First-principles data

orthorhombic BaBi5(1 0 0) surface (No. 71), 5.1-Å-thick slab
functional: WC
remark: doubtful: it includes the strain energy of another functional's geometry
surface energy γ: 0.31 J/m2

tetragonal TaVSi(1 0 0) surface (No. 129), 12.3-Å-thick slab
functional: HSE06
workfunction: 4.29 eV